Computed values

We ran PW91 on an isolated sheet of ordered ZrTe0.5Se1.5 (remark: doubtful: it includes the strain energy of another functional's geometry) and found that its mixing energy relative to isostructural ZrSe2 and ZrTe2 sheets is 1.461 meV per atom.